When ScAgS$_2$ in P-42$_1$m is calculated with DFT-r2SCAN (remark: without LO-TO splitting), the highest Γ-point phonon frequency is 313 cm⁻¹.
When TlCdFBr$_2$ in P2$_1$/m (under biaxial strain of +0.5% in the (001) plane) is calculated with r2SCAN+rVV10 (remark: without LO-TO splitting), the highest Γ-point phonon frequency is 333 cm⁻¹.
We ran DFT-r2SCAN on Ca$_2$Pt$_5$AuAl$_4$ in Cmmm ([001] axis strained uniaxially by +0.75%) (remark: without LO-TO splitting) and found that its highest Γ-point phonon frequency is 415 cm⁻¹.
We ran rev-vdW-DF2 on CaRh3SnGe in P-6m2 (remark: without LO-TO splitting) and found that its highest Γ-point phonon frequency is 257 cm⁻¹.
When I2Br in C2 (+1% uniaxial strain along [010]) is calculated with HSE06+D3 (remark: doubtful: it relaxed to a cell whose proportions differ from the given one's by over 8%; without LO-TO splitting), the highest Γ-point phonon frequency is 178 cm⁻¹.
We ran DFT-PBEsol on ordered Cs$_{0.5}$K$_{0.5}$TlO in Cm (remark: without LO-TO splitting) and found that its highest Γ-point phonon frequency is 357 cm⁻¹.
When Sb4S4I3Cl in Cm is calculated with rVV10 (remark: without LO-TO splitting), the highest Γ-point phonon frequency is 252 cm⁻¹.
We ran DFT-HSE06 on ZrAuIn2 in P4/mmm (remark: without LO-TO splitting) and found that its highest Γ-point phonon frequency is 200 cm⁻¹.